the gas-phase dissociative ionization e⁻ + HfS2 → HfS + S⁺ + 2 e⁻ was studied in B2GP-PLYP-D3(BJ)//ωB97X-D3(BJ) (remark: not checked against measurements), where its reaction threshold energy from thermochemistry at 0 K equals 14.86 eV.
Within r²SCAN+rVV10, a free-standing ZrO2 slab (parent phase: tetragonal P42/nmc, orientation: (100), cation layers: 8) (planes indexed using lattice constants 3.6, 3.6, 5.2 Å, after adsorption of 3 NH3 on each face of the 37 Å² cell) (remark: not checked against measurements) is found to have an average Bader charge of surface O_3c of -1.32 e, a mean surface M–(μ_3-OH) distance of 2.43 Å, an average Bader charge of surface OH bonded to 3 cations of -0.73 e, a mean surface M–(μ_2-OH) distance of 2.30 Å and an average Bader charge of surface OH bonded to 2 cations of -0.72 e.
a two-atom system of uncharged Sr and Lu in free space (lowest state found, referenced to the free atoms) was studied in scalar-relativistic r²SCAN (remark: not checked against measurements), where its E_int at R = 0.35 Å equals 9165.6 eV, its E_int at R = 0.4 Å equals 6264.1 eV, its E_int at R = 0.45 Å equals 4416.5 eV, its E_int at R = 0.5 Å equals 3165.5 eV, its E_int at R = 0.6 Å equals 1653.4 eV and its E_int at R = 0.7 Å equals 929.1 eV.
An O atom (bonded to 2 Ga and 1 Zn; 3.28 Å from the defect) at interstitial H (charge +1; as a hydroxyl; nearest metals Ga at 2.4 Å, In at 2.7 Å, In at 2.7 Å, Ga at 3.0 Å and Zn at 3.3 Å) in a-In–Ga–Zn–O with cation ratio In:Ga:Zn = 1:3:2 was studied in LAK on r²SCAN geometries (remark: such values missed their lab check; a learned potential made the glass), where its ¹⁷O quadrupolar coupling constant C_Q equals 4.92 MHz.
Within PBE0-D3(BJ) on r²SCAN+rVV10 geometries, the reaction Si-Si + NH3 → Si-NH2 + H-Si of one molecule with one Si-Si bond in hydrogenated amorphous silicon carbide (SiC:H) with 42% H (modelled as Si40C44H60) (at one 2.39 Å bond picked for a low transition state, with the attacked Si bonded to 2 C and 2 Si, and the leaving Si to 1 H, 2 C and 1 Si at angles of 98°, 116° and 116° to the bond) (remark: barely checked against measurements; the glass is a bond-switching model; probably about 0.2 eV too low, to judge by coupled cluster on molecules) is found to have a ΔE‡ (relative to the separated gas molecule and glass) of 1.47 eV and an activation energy relative to the molecule's lowest-energy state next to the bond of 1.55 eV.
Within a collision-limit estimate on ωB97M-V//PBE0-D3(BJ), the gas-phase reaction Sb(OH)2 → Sb(OH) + OH (remark: not checked against measurements) is found to have a log₁₀ of the upper-bound high-pressure-limit rate coefficient in s⁻¹ at 200 °C of -20.1, a log₁₀ of the upper-bound high-pressure-limit rate coefficient in s⁻¹ at 300 °C of -13.7 and a log₁₀ of the upper-bound high-pressure-limit rate coefficient in s⁻¹ at 400 °C of -9.2.
solid Sn(C6H10NS2)2(C4H9)2 (C6H10NS2 has SMILES S=C([S-])N1CCCCC1, C4H9 has SMILES [CH2-]CCC) (molecular crystal, space group C2/c, 2 formula units per primitive cell) was studied in rev-vdW-DF2, where its dens. equals 1.420 g/cc and its lattice parameter (unique axis) equals 6.741 Å.
An O atom (bonded to 1 In and 2 Ga; 2.91 Å from the defect) at an O vacancy (charge 0; the missing O was bonded to 1 In, 1 Ga and 2 Zn; nearest metals Ga at 1.7 Å, Zn at 1.8 Å, Zn at 1.9 Å, In at 2.6 Å and Ga at 3.3 Å) in a-In–Ga–Zn–O with cation ratio In:Ga:Zn = 3:1:2 was studied in HSE06 on r²SCAN geometries (remark: such values missed their lab check; a learned potential made the glass), where its ¹⁷O quadrupolar coupling constant C_Q equals 5.07 MHz.